Simulation summary

Ir4Ge5 (space group P-4c2, tetragonal), (001) slab, terminated by a half-occupied layer of IrGe2, with Ir beneath, from the bulk band edges; r2SCAN; ionization energy 4.69 eV
Gd3CuSiS7 (space group P6_3, hexagonal), (11-20) slab, terminated by Gd (out of GdS), with Gd, S (out of GdS) and S beneath, from the bulk band edges; r2SCAN; electron affinity 2.30 eV
orpiment (As2S3), S self-interstitial, at the defect's most favorable μ limit; r2SCAN+rVV10 with HSE06 band edges; formation energy with Fermi level at valence band top (charge +2) -0.09 eV; formation energy with Fermi level at valence band top (charge +1) 0.60 eV; formation energy with Fermi level at valence band top (charge 0) 1.04 eV; formation energy with Fermi level at valence band top (charge -1) 3.77 eV; formation energy with Fermi level at valence band top (charge -2) 5.12 eV
Mg2Ni3Ga (space group R-3m, rhombohedral), (01-12) slab, terminated by a half-occupied layer of NiGa, with Mg beneath; r2SCAN; tensile surface stress averaged over directions 1.5 N/m
kappa-Al2O3, vacant Al site, Wyckoff 4a (0.18, 0.35, 0.2), at the chemical potential limit that most favors the defect; r2SCAN with HSE06 band edges; formation energy with Fermi level at valence band top (charge +2) 2.98 eV; formation energy with Fermi level at valence band top (charge +1) 4.07 eV; formation energy with Fermi level at valence band top (charge 0) 6.18 eV; formation energy with Fermi level at valence band top (charge -1) 7.47 eV; formation energy with Fermi level at valence band top (charge -2) 8.16 eV; formation energy with Fermi level at valence band top (charge -3) 10.90 eV
Rb2PtCl6 (space group Fm-3m), Cl vacancy, in the growth that favours it most; r2SCAN+rVV10 with HSE06 band edges; formation energy with Fermi level in mid gap 0.80 eV
Cs2Ge2Se5 (space group C2/c, monoclinic), (110) slab, Cs-terminated, with Se and 2 Se beneath; r2SCAN+rVV10; tensile surface stress averaged over directions 0.1 N/m
BaSrPtAl (space group R3m, rhombohedral); r2SCAN+rVV10; magnetisation 0.055 T; spin polarisation at Fermi level -23 %
BiGaTe (space group Cm), Bi vacancy, site 2a at 0 0 0, in the growth that favours it most; r2SCAN+rVV10 with HSE06 band edges; formation energy with Fermi level in mid gap 1.24 eV
α-ZrSi, Si–Zr exchange defect, charge: 0; r2SCAN; energy to exchange two nearby atoms 5.68 eV
GaAlN2 (space group P3m1, trigonal), Al on the Ga site, at the defect's most favorable μ limit; r2SCAN with HSE06 band edges; formation energy with Fermi level in mid gap -0.10 eV
BaIn2Se4 (space group Fddd, orthorhombic), Ba on the In site, 32h site at (0.09, 0.3, 0.25); HSE06 (remark: further charges may be stable); transition level above valence band (0/-1) 0.88 eV; transition level below conduction band (0/-1) 1.79 eV
Na2ZnB6O11 (space group C2/c), (20-1) surface, ending in half a plane of B over O; r2SCAN; surface energy 0.53 J/m2
MgRhF6 (space group R-3, rhombohedral), (10-11) slab, terminated by a half-occupied layer of Mg, with F beneath; r2SCAN; tensile surface stress averaged over directions -1.0 N/m
B1 YN, C replacing N, at the defect's most favorable μ limit; r2SCAN with HSE06 band edges; formation energy with Fermi level in mid gap 1.12 eV
molybdenite (MoS2) (space group P6_3/mmc, hexagonal), C replacing S; HSE06; transition level above valence band (0/-1) 0.63 eV; transition level below conduction band (0/-1) 0.80 eV; transition level above valence band (-1/-2) 1.41 eV; transition level below conduction band (-1/-2) 0.03 eV
La3CuSnSe7 (space group P6_3, hexagonal), vacant La site; r2SCAN+rVV10 with HSE06 band edges; zero phonon line (electron capture at charge -2) 1.08 eV; relaxation energy (electron capture at charge -2) 0.27 eV; mean phonon energy (electron capture at charge -2) 16 meV; lower bound on the Huang Rhys factor (electron capture at charge -2) 16.9; classical barrier to nonradiative capture (electron capture at charge -2) 0.60 eV; emission peak if radiative (electron capture at charge -2) 0.81 eV
V2O5 (space group C2/m, monoclinic), Nb replacing vanadium; HSE06; transition level above valence band (+2/0) 0.89 eV; transition level below conduction band (+2/0) 2.24 eV
Ca4Ta2O9 (space group P2_1/c, monoclinic), N replacing O, on the 4e position, fractional coordinates 0.48, 0.21, 0.22; r2SCAN with HSE06 band edges (remark: further charges may be stable); transition level above valence band (0/-1) 2.21 eV; transition level below conduction band (0/-1) 3.37 eV
HgCd2S3 (space group Cmc2_1, orthorhombic), Hg on the Cd site, at the defect's most favorable μ limit; r2SCAN+rVV10 with HSE06 band edges; formation energy with Fermi level at valence band top (charge +2) 0.38 eV; formation energy with Fermi level at valence band top (charge 0) 0.10 eV
CaMo2O4 (space group Fd-3m, cubic), (100) slab, terminated by a half-occupied layer of Mo, with 2 O beneath; r2SCAN+U; filled surface states above valence top 0.31 eV; empty surface states below conduction bottom 1.44 eV; tensile surface stress averaged over directions 1.1 N/m
CaIn2S4 (space group Cccm, orthorhombic), S on the In site, at the defect's most favorable μ limit; r2SCAN with HSE06 band edges (remark: further charges may be stable); formation energy with Fermi level in mid gap 1.39 eV
KCr5S8 (space group C2/m, monoclinic), (91-1) slab, terminated by CrS3 (out of KCr5S8), with KCr4S5 (out of KCr5S8) and KCr5S8 beneath, from the bulk band edges; r2SCAN; electron affinity 4.22 eV
GdTa3O9 (space group P21/m), (10-1) surface, ending in Gd over 2 O; r2SCAN; filled surface states above valence top 0.45 eV; tensile surface stress averaged over directions 1.3 N/m